Task: estimate the r²SCAN result for Al4PAs2Sb in P-42m (-1.2% uniaxial strain along [110]).
Answer: average volume per atom 23.6 Å³ per atom

Task: estimate the TPSS result for TaNbW2C2 in P3m1.
Answer: mean density of states in a window of roughly ±0.2 eV centred on E_F 0.341 states/eV per atom

Task: estimate the SG4 result for CaCdOS in P63mc.
Answer: elastic constant C13 49.61 GPa, elastic constant C33 106.6 GPa, elastic constant C44 27.59 GPa, Poisson's ratio from the Hill-averaged bulk and shear moduli 0.319, longitudinal sound velocity v_l (polycrystalline) 4.998 km s⁻¹ and polycrystalline transverse sound velocity 2.578 km s⁻¹

Q: What does PET-OMat-S (machine-learned potential) give for TiPdAuIn in F-43m?
A: The average volume per atom is 17.6 Å³ per atom.

Task: estimate the HSE06 result for SrW2O6 in C2/m (-1.5% biaxial strain in the (001) plane).
Answer: distance from oxygen to the furthest atom in its first coordination sphere 2.085 Å and perpendicular strain ε_⊥ along the (001) normal 1.277 %

Q: What does PBEsol give for RbK2LaCl6 in R3?
A: The elastic constant C33 is 16.07 GPa, the elastic constant C44 is 5.81 GPa, the Poisson's ratio from the Hill-averaged bulk and shear moduli is 0.354, the longitudinal sound velocity v_l (polycrystalline) is 2.952 km s⁻¹, the polycrystalline transverse sound velocity is 1.404 km s⁻¹ and the Debye temperature Θ_D from the average sound velocity is 143.6 K.

Task: estimate the HISS result for Pd6GeSi2 in P-62m.
Answer: average volume per atom 14.2 Å³ per atom

Q: What does r²SCAN give for Pt2Si in I4/mmm (remark: without LO-TO splitting)?
A: The highest phonon wavenumber at q = 0 (without LO–TO splitting) is 333 cm^-1.

Q: What does r2SCANh give for Cd2SiS4 in I-42m?
A: The computed VBM–CBM gap is 3.22 eV.

Task: estimate the PET-MAD-S 1.6 (machine-learned potential) result for SrCaBi2O6 in R3 (-1.5% biaxial strain in the (10-10) plane).
Answer: total energy per atom referenced to zero strain 3.194 meV/atom and avg. in-plane stress (+ = tension) -2.256 GPa

Q: What does r²SCAN give for Cs2BaCaZnSe4 in Cm (+1% biaxial strain in the (010) plane)?
A: The distance from calcium to the furthest atom in its first coordination sphere is 2.797 Å and the perpendicular strain ε_⊥ along the (010) normal is -0.591 %.

Task: estimate the BLYP+U result for Be3MgS3Se in P3m1.
Answer: hole effective mass m_h* harmonically averaged over directions 0.600 m₀, modulus of rigidity (Hill average) 41.00 GPa, Hill-averaged Young's modulus 102.8 GPa, elastic constant C11 125.8 GPa and elastic constant C12 41.49 GPa

Task: estimate the SevenNet-l3i5 (machine-learned potential) result for RbAuSeS in Pmc21.
Answer: bulk modulus K 20 GPa

Q: What does PBEsol+D3 give for InGa2AsSb2 in P3m1?
A: The mean density of states in a window of roughly ±0.2 eV centred on E_F is 0.071 states/eV per atom.

Task: estimate the WC result for Na2GaAlO4 in I-4.
Answer: conduction-band effective mass 0.38 m₀

Q: What does optB88-vdW give for MgTi2Mo in P4/mmm?
A: The computed VBM–CBM gap is 0.00 eV.

Task: estimate the GAM result for Rb2HfCl4Br2 in I4/mmm (remark: doubtful).
Answer: conduction-band effective mass 1.86 m₀

Task: estimate the r²SCAN result for NbCoNiAl in F-43m.
Answer: computed VBM–CBM gap 0.00 eV

Task: estimate the r2SCAN+rVV10 result for tellurium disulfide in C2 (at 4 GPa).
Answer: average volume per atom 22.9 Å³ per atom

Task: estimate the MS-B86bl result for Sc2MoN4 in Fddd.
Answer: conduction-band effective mass 0.40 m₀

Q: What does PBEsol give for lithium cesium tungstate in I-4?
A: The average volume per atom is 20.3 Å³ per atom.

Q: What does LDA give for Sr3Sc2Ag2O5Se2 in I4/mmm (remark: doubtful: it includes the strain energy of another functional's geometry)?
A: The formation energy from the elements is -2.65 eV/atom.

Q: What does PBEsol give for Nb2Pd in P4/nmm?
A: The formation energy from the elements is -0.23 eV/atom.

Task: estimate the MACE-MPA-0 (machine-learned potential) result for LuIr in P63/mmc (-2.4% uniaxial strain along [0001]) (remark: doubtful: it relaxed to a cell whose proportions differ from the given one's by over 8%).
Answer: total energy per atom referenced to zero strain 4.807 meV/atom and uniaxial stress (tension positive) -2.966 GPa

Q: What does HSE06 give for ZrCu4ZnAl2 in P4/mmm (remark: without LO-TO splitting)?
A: The highest phonon wavenumber at q = 0 (without LO–TO splitting) is 304 cm^-1.

Task: estimate the AM05 result for CsRbHfCl6 in F-43m (remark: doubtful: it includes the strain energy of another functional's geometry).
Answer: formation energy from the elements -1.96 eV/atom

Task: estimate the MS-B86bl result for TiZn2Sb in P4/mmm (remark: doubtful).
Answer: average Fermi velocity 4.728 10⁵ m/s

Task: estimate the r²SCAN result for Ba2Rh2Si3Ge3 in C2 (-1.5% uniaxial strain along [001]).
Answer: average volume per atom 20.2 Å³ per atom

Q: What does PBEsol give for CaZn2P in Cm?
A: The avg. NN distance at the Zn site (2 neighbors) is 2.345 Å.

Task: estimate the OFR2 result for Cs3RbAu2AsP in Pm.
Answer: computed VBM–CBM gap 0.85 eV

Q: What does SevenNet-l3i5 (machine-learned potential) give for AgZnAsS4 in I-4 (remark: without LO-TO splitting)?
A: The highest phonon wavenumber at q = 0 (without LO–TO splitting) is 363 cm^-1.

Q: What does HSE06 give for Rb2LaScS4 in P-3m1?
A: The computed VBM–CBM gap is 3.06 eV.